DFT results

GAM predicts that a neutral Pd vacancy (12-fold site) in Y2Pd6B [P4/mmm] (36-atom cell, from the pure elements) (remark: doubtful: it includes the strain energy of another functional's geometry) has a formation enthalpy of 2.27 eV.
HSE06 hybrid DFT predicts that a neutral Se vacancy (3-fold site) in ScZr4Se8 [R-3m] (26-atom cell, from the pure elements) (remark: doubtful: it includes the strain energy of another functional's geometry) has a formation enthalpy of 3.96 eV.